{"formula": "NiCoScF7", "sg": "Cc", "xc": "r2SCAN+U", "largest atomic moment [μB]": 2.61, "magnetisation [T]": 0.00, "lead of parallel spins over the best other order [meV per magnetic atom]": -9}
{"formula": "ThFe2GeC", "sg": "Cmcm", "xc": "r2SCAN", "largest atomic moment [μB]": 2.37, "magnetisation [T]": 0.00, "size of the spin polarisation at Fermi level [%]": 0.00, "lead of parallel spins over the best other order [meV per magnetic atom]": -178}
{"formula": "KNi6O12", "sg": "I4/m", "xc": "r2SCAN", "largest atomic moment [μB]": 0.20, "magnetisation [T]": 0.06, "size of the spin polarisation at Fermi level [%]": 100, "lead of parallel spins over the best other order [meV per magnetic atom]": 4}
{"formula": "Mn3Fe3Sc4Ga2O18", "sg": "Cm", "xc": "r2SCAN+U", "remark": "the magnetic order is undecided", "largest atomic moment [μB]": 3.83, "magnetisation [T]": 0.32, "lead of parallel spins over the best other order [meV per magnetic atom]": -89}
{"formula": "FeSc2TaS6", "sg": "P-31m", "xc": "HSE06", "largest atomic moment [μB]": 3.42, "magnetisation [T]": 0.17}
{"formula": "Ni3SnO5", "sg": "Pca21", "xc": "r2SCAN+U+rVV10", "largest atomic moment [μB]": 1.66, "magnetisation [T]": 0.00, "lead of parallel spins over the best other order [meV per magnetic atom]": -90}
{"formula": "Co23Ni3", "sg": "P-43m", "xc": "r2SCAN", "largest atomic moment [μB]": 2.03, "magnetisation [T]": 1.84, "size of the spin polarisation at Fermi level [%]": 63, "lead of parallel spins over the best other order [meV per magnetic atom]": 60}
{"formula": "SrMn3HfN5", "sg": "Cmcm", "xc": "HSE06", "largest atomic moment [μB]": 3.55, "magnetisation [T]": 0.00, "lead of parallel spins over the best other order [meV per magnetic atom]": -182}
{"formula": "BaMo4Sb12", "sg": "Im-3", "xc": "r2SCAN", "largest atomic moment [μB]": 1.87, "magnetisation [T]": 0.25, "size of the spin polarisation at Fermi level [%]": 93, "lead of parallel spins over the best other order [meV per magnetic atom]": 38}
{"formula": "Cr3ZnB", "sg": "Cmcm", "xc": "r2SCAN", "remark": "the magnetic order is undecided", "largest atomic moment [μB]": 2.79, "magnetisation [T]": 0.00, "size of the spin polarisation at Fermi level [%]": 0.00}
{"formula": "Sc4B3Bi", "sg": "P3m1", "xc": "r2SCAN", "remark": "the magnetic order is undecided", "largest atomic moment [μB]": 0.25, "magnetisation [T]": 0.05, "size of the spin polarisation at Fermi level [%]": 6, "lead of parallel spins over the best other order [meV per magnetic atom]": 0.0}
{"formula": "CrGe2O6", "sg": "I41md", "xc": "r2SCAN+U", "remark": "the magnetic order is undecided", "largest atomic moment [μB]": 1.86, "magnetisation [T]": 0.28, "lead of parallel spins over the best other order [meV per magnetic atom]": 1.6}
{"formula": "Ir2MoO6", "sg": "P42/mnm", "xc": "r2SCAN", "largest atomic moment [μB]": 0.68, "magnetisation [T]": 0.00, "size of the spin polarisation at Fermi level [%]": 0.00, "lead of parallel spins over the best other order [meV per magnetic atom]": -8}
{"formula": "TiC6", "sg": "R-3m", "xc": "r2SCAN", "largest atomic moment [μB]": 1.09, "magnetisation [T]": 0.00, "size of the spin polarisation at Fermi level [%]": 0.00, "lead of parallel spins over the best other order [meV per magnetic atom]": -97}
{"formula": "Fe3Co4Al", "sg": "P4/mmm", "xc": "r2SCAN", "largest atomic moment [μB]": 3.07, "magnetisation [T]": 1.90, "size of the spin polarisation at Fermi level [%]": 75, "lead of parallel spins over the best other order [meV per magnetic atom]": 250}
{"formula": "Mn6PbSn", "sg": "P-6m2", "xc": "r2SCAN", "largest atomic moment [μB]": 3.99, "magnetisation [T]": 0.68, "size of the spin polarisation at Fermi level [%]": 11, "lead of parallel spins over the best other order [meV per magnetic atom]": -35}
{"formula": "Dy2Mn3Co7", "sg": "R3m", "xc": "r2SCAN", "remark": "4f moments left out", "largest atomic moment [μB]": 3.97, "magnetisation [T]": 1.52, "size of the spin polarisation at Fermi level [%]": 31, "lead of parallel spins over the best other order [meV per magnetic atom]": 48}
{"formula": "CoRuO2(BO3)", "sg": "P21/c", "xc": "r2SCAN+U", "largest atomic moment [μB]": 2.50, "magnetisation [T]": 0.00, "lead of parallel spins over the best other order [meV per magnetic atom]": -145}
{"formula": "Mg2TcO4", "sg": "Imm2", "xc": "r2SCAN", "largest atomic moment [μB]": 1.39, "magnetisation [T]": 0.00, "lead of parallel spins over the best other order [meV per magnetic atom]": -106}
{"formula": "ZrMn2CoIr4Ga2", "sg": "P4/mmm", "xc": "r2SCAN", "largest atomic moment [μB]": 3.49, "magnetisation [T]": 0.71, "size of the spin polarisation at Fermi level [%]": 64, "lead of parallel spins over the best other order [meV per magnetic atom]": 9}
{"formula": "TiVO2", "sg": "P-6", "xc": "HSE06", "largest atomic moment [μB]": 1.70, "magnetisation [T]": 0.28}
{"formula": "NbV2C2Se2", "sg": "P-3m1", "xc": "r2SCAN", "remark": "the magnetic order is undecided", "largest atomic moment [μB]": 0.36, "magnetisation [T]": 0.09, "size of the spin polarisation at Fermi level [%]": 9, "lead of parallel spins over the best other order [meV per magnetic atom]": 0.0}
{"formula": "FeZrO4", "sg": "I4/mcm", "xc": "r2SCAN+U", "largest atomic moment [μB]": 3.29, "magnetisation [T]": 0.00, "lead of parallel spins over the best other order [meV per magnetic atom]": -92}
{"formula": "Sc3Co3RuPd2In3", "sg": "Imm2", "xc": "r2SCAN", "largest atomic moment [μB]": 1.47, "magnetisation [T]": 0.00, "size of the spin polarisation at Fermi level [%]": 0.00, "lead of parallel spins over the best other order [meV per magnetic atom]": -41}
{"formula": "MnZn2Ga2P4", "sg": "I-42m", "xc": "r2SCAN+rVV10", "largest atomic moment [μB]": 3.80, "magnetisation [T]": 0.00, "lead of parallel spins over the best other order [meV per magnetic atom]": -46}
{"formula": "BiCo2GaO5", "sg": "Pca21", "xc": "r2SCAN+U+rVV10", "largest atomic moment [μB]": 2.46, "magnetisation [T]": 0.00, "lead of parallel spins over the best other order [meV per magnetic atom]": -54}
{"formula": "Nb3CrMn2AlSi2", "sg": "Amm2", "xc": "r2SCAN", "largest atomic moment [μB]": 3.24, "magnetisation [T]": 0.68, "size of the spin polarisation at Fermi level [%]": 43, "lead of parallel spins over the best other order [meV per magnetic atom]": 56}
{"formula": "Sc4Fe3CuSn4", "sg": "Pm", "xc": "r2SCAN", "largest atomic moment [μB]": 2.72, "magnetisation [T]": 0.00, "size of the spin polarisation at Fermi level [%]": 0.00, "lead of parallel spins over the best other order [meV per magnetic atom]": -74}
{"formula": "SrTiCu", "sg": "P4/nmm", "xc": "r2SCAN", "remark": "the magnetic order is undecided", "largest atomic moment [μB]": 0.08, "magnetisation [T]": 0.03, "size of the spin polarisation at Fermi level [%]": 0.00}
{"formula": "SrGeRuO5", "sg": "C2/c", "xc": "r2SCAN", "largest atomic moment [μB]": 0.83, "magnetisation [T]": 0.00, "lead of parallel spins over the best other order [meV per magnetic atom]": -165}
{"formula": "NiCrO3", "sg": "R-3", "xc": "r2SCAN", "remark": "the magnetic order is undecided", "largest atomic moment [μB]": 1.70, "magnetisation [T]": 0.00}
{"formula": "Mn3AlAs3", "sg": "P63mc", "xc": "r2SCAN+rVV10", "largest atomic moment [μB]": 4.29, "magnetisation [T]": 0.00, "size of the spin polarisation at Fermi level [%]": 0.00, "lead of parallel spins over the best other order [meV per magnetic atom]": -272}